DFT results

monoclinic Zn<sub>4</sub>SSe<sub>2</sub>Te (No. 8) was studied in TASK, where its calculated minimum direct energy gap equals 2.485 eV.
Within GLLB-SC, monoclinic SiGe<sub>5</sub>N<sub>8</sub> (No. 6) (+1.5% shear strain between [010] and [001]) is found to have a calculated minimum direct energy gap of 4.185 eV.
Within GW (G₀W₀@PBE), monoclinic WMoS<sub>3</sub>Se (No. 8) (+6.75% shear strain between [001] and [010]) is found to have a calculated minimum direct energy gap of 2.094 eV.
Within PBE0@PBE, monoclinic CdSnO<sub>2</sub> (No. 11) (at 2 GPa) is found to have a calculated minimum direct energy gap of 2.199 eV.